| formula | symmetry | case | functional | remark | result |
|---|---|---|---|---|---|
| amorphous Si₃N₄ with surface densities of 4.3 NH₂ and 4.3 NH per nm² | - | reaction N-H* + MoCl5 → N-MoCl4* + HCl at a full inhibitor layer of HCOOH (bound by HCOOH + NH2* → CHO2* + NH3; 4.3 per nm²), 1.16 nm² cell | r2SCAN+rVV10 | one patch of a glass that a learned potential made; the slab has a lower form | reacting H-Cl distance at the transition state 1.47 Å; reacting Mo-N distance at the transition state 2.03 Å; reacting N-H distance at the transition state 1.46 Å; reacting Mo-Cl distance at the transition state 2.82 Å |
| amorphous SiO₂ with 4.1×10¹⁴ OH/cm² | - | reaction Mo(cht)(CO)3 → Mo(cht)(CO)2* + CO (Mo(cht)(CO)3 = tricarbonyl(cycloheptatriene)molybdenum) at a full inhibitor layer of bis(dimethylamino)dimethylsilane (bound by SiMe2(NMe2)2 + H* → SiC4H12N* + C2H7N; 2.1 per nm²), less one molecule per cell,, 1.45 nm² cell | r2SCAN+rVV10 | not checked against measurements; a lower path may exist; an unconfirmed saddle; one patch of a glass that a learned potential made; the reference layer relaxed to a lower form; the slab has a lower form | ΔE‡ relative to the separated reactants 1.04 eV; activation barrier relative to the adsorbed state 1.84 eV; ΔE‡ shift of the TS level by the inhibitor (inhibited − uninhibited, best site on each) 0.36 eV |
| diamond cubic Si | - | vacancy-mediated Ga diffusion on the Si sublattice, path: the lowest for long-range travel, charge -1 | DD-r2SCAN | - | migration energy barrier 1.29 eV |
| the gas-phase dissociative electron attachment e⁻ + IrI(CO)2 → IrI(CO)⁻ + CO | - | - | PBE0-D3(BJ)//ωB97X-D3(BJ) | not checked against measurements | thermochemical threshold at 0 K -0.57 eV |
| a-InGaZnO (In:Ga:Zn = 1:3:2) | - | Ga atom (neighbours O at 1.90, 1.95, 1.98 and 2.03 Å; H at 1.69 Å; nearest metal Zn at 2.82 Å; 1.69 Å from the defect) at an O vacancy holding one H (charge -1; as H on metal; the missing O was bonded to 1 Ga and 3 Zn; nearest metals Ga at 1.6 Å, Zn at 1.6 Å, Ga at 2.0 Å, Ga at 3.2 Å and Ga at 3.3 Å) | r2SCAN ΔSCF | not checked against measurements; a learned potential made the glass; it may ionize in a larger cell; metals trap two of the electrons, and in HSE06 such forms are almost never as stable as charge +1; without the cell's charged background, about 0.2 eV higher per unit of positive charge | core-electron binding energy shift ΔCEBE of Ga 2p from the Ga mean in the defect-free film 0.02 eV |
| I_Si defect 3.0 Å beneath the Co/Si-terminated (100) surface of CoSi | - | - | RPBE on rescaled rev-vdW-DF2 geometries | the same calculation in rev-vdW-DF2 missed its lab check on pure metals | solute segregation energy (zero at the corresponding site 4.4 Å deep, negative where this site is more stable) -0.40 eV |
| gas-phase ion-pair formation e⁻ + Ru(allyl)Br → RuBr⁻ + allyl⁺ + e⁻ | - | - | PBE0-D3(BJ)//ωB97X-D3(BJ) | not checked against measurements | thermochemical threshold at 0 K 9.88 eV |
| freestanding (100)-oriented ZrO₂ thin film 8 cation layers thick, cut from the ferroelectric orthorhombic Pca2_1 phase | - | polar axis c, with 2 H2O taken up on each face per 26 Å² cell | r2SCAN+rVV10 | this method missed its lab check | surface energy (mean of both faces, relative to the crystal and free H2O at 0 K) -0.09 J/m2; integral adsorption energy per H₂O, starting from the uncovered film (negative for exothermic uptake) -1.497 eV |
| a free-standing (-111) film of 5 cation layers cut from monoclinic (P21/c) HfO2 | - | with 2 H2O taken up on each face per 44 Å² cell | PBEsol on r2SCAN+rVV10 geometries | the same calculation in r2SCAN+rVV10 missed its lab check | surface energy (mean of both faces, relative to the crystal and free H2O at 0 K) 0.17 J/m2; integral adsorption energy per H₂O, starting from the uncovered film (negative for exothermic uptake) -1.370 eV |
| AlMe3 adsorbed on 4H-SiC(0001), with one H on each top Si atom | - | coverage 1.02 per nm², intact | ωB97M-V//r2SCAN+rVV10 | not checked against measurements; counts from the monomer, though the vapour can be largely dimers | adsorbate binding energy Eb (more negative = stronger binding) -0.45 eV |
| reaction of the Cl⁻ anion with MoO₂(OH)–OMoO₂OH (model compound for MoO₃) that cleaves the Mo–O linkage in water | - | 3 further explicit waters, etchant at 1 mol/L, a path on which the metal first binds the new group | PBE0-D3(BJ)/SMD//B3LYP-D4 | this method missed its lab check; the metal has fewer neighbors than in many solids, so may react far more easily than its film; the metal may hold too few waters; ωB97M-V's barriers on metals are below measured ones; forms with a further bridge, which can be much lower, were left out | Gibbs free energy barrier at 25 °C (largest rise from the reactants or any preceding minimum) 39.2 kJ mol⁻¹; log10 of the reaction rate per bond in 1/s from the Eyring equation at 25 °C with 1 M etchant 5.9 |
| the aqueous oxidation of the Si-Si bond of Si(OH)3-SiH3 (a cluster model of silicon) by HO2⁻ | - | no further explicit waters, etchant at 1 mol/L, multistep oxidation | ωB97M-V/C-PCM//B3LYP-D4 | this method missed its lab check; with so few waters the separated reactants lie too high, so the etchant seems too reactive | Gibbs free energy barrier at 25 °C (largest rise from the reactants or any preceding minimum) 30.2 kJ mol⁻¹; log10 of the reaction rate per bond in 1/s from the Eyring equation at 25 °C with 1 M etchant 7.5 |
| diamond-cubic Ge | - | Se at a substitutional site, neutral | DFT-r2SCAN | rough, as its electronic state depends on the k-points | distance between Se and its nearest Ge neighbour 2.60 Å; distance from Se to each of its 2nd to 4th closest Ge neighbours 2.62 Å |
| Rh | Fm-3m | free-standing 0.66 nm thick (111) film, 3 atomic layers, with 8 N atoms/nm² adsorbed in an ordered layer on the top face | RPBE on rescaled r2SCAN geometries | not checked against measurements | surface binding energy per adsorbed N atom with respect to ½ N₂ (negative if favourable, not ZPE-corrected) 0.38 eV |
| gaseous Ir(Me-amd)(C2H4)2 | - | name: (N,N'-dimethylacetamidinato)bis(ethylene)iridium | ωB97M-V//ωB97X-D3(BJ) | - | Ir 5d character of the vertically ionized orbital 78 %; Ir 6s character of the vertically ionized orbital 9 %; N 2p character of the vertically ionized orbital 5 %; r_rms of the orbital vacated on vertical ionisation 1.4 Å |
| one Ca atom on free-standing monolayer 1H-MoSe2 with one Se vacancy in the upper face | - | at the transition state for passing through | r2SCAN+rVV10 | - | deformation energy, E_def, of the 2D sheet 5.49 eV |